Computed values

Compound, Symmetry, Method, Remark, top zone-centre optical mode [cm-1]
Mo2RhNi, Pmmm, BEEF-vdW, without LO-TO splitting, 233